Simulation summary

We ran r2SCAN meta-GGA on the 119Sn Mössbauer resonance in hexagonal LaSn₃ (space group P6₃/mmc) and found that its Sn isomer shift δ (vs. CaSnO₃ or SnO₂) is 2.44 mm/s, its quadrupole splitting ΔE_Q of Sn is 0.90 mm/s, its electric field gradient (EFG) V_zz at tin nuclei is -10.7 ×10²¹ V/m² and its asymmetry parameter η of the Sn EFG tensor is 0.29.

When monoclinic Hg₂SICl (space group C2/m) is calculated with r2SCAN+rVV10, the formation energy from the elements is -0.43 eV atom⁻¹.

When trigonal RbCaPuCl₆ (space group P-31c) is calculated with r2SCAN+U, the d_NN(Ca–Cl) is 2.74 angstrom, the d_NN(Pu–Cl) is 2.74 angstrom and the d_NN(Rb–Cl) is 3.32 angstrom.

We ran HSE06 hybrid DFT on monoclinic ZnWO₄ (space group C2/c) and found that its computed E_g^dir is 5.00 eV, its computed E_g^SOC is 4.69 eV and its computed minimum vertical band gap in the presence of SOC is 5.00 eV.

When tetragonal Ti₄RuCu (space group P4/mmm) is calculated with r2SCAN meta-GGA, the compression modulus is 150 GPa.

We ran r2SCAN meta-GGA on monoclinic Ta₄Mo₃ (space group C2/m) and found that its Ta 5d projected DOS at the Fermi level (states/eV per Ta atom) is 0.54 and its Mo 4d projected DOS at the Fermi level (states/eV per Mo atom) is 0.49.

We ran r2SCAN meta-GGA on trigonal NaLiZnS₂ (space group P3m1) and found that its electron occupation of the 3d subshell per zinc atom is 10, its zinc 3d band centre (filled states only, valence band top at zero) is -6.16 eV, its electron occupation of the 3p subshell per sulfur atom is 5.3 and its sulfur 3p band centre (filled states only, valence band top at zero) is -1.81 eV.

We ran r2SCAN meta-GGA on monoclinic FrIn(SO₄)₂ (space group C2/m) and found that its d_NN(S–O) is 1.45 angstrom, its d_NN(In–O) is 2.13 angstrom and its d_NN(Fr–O) is 3.25 angstrom.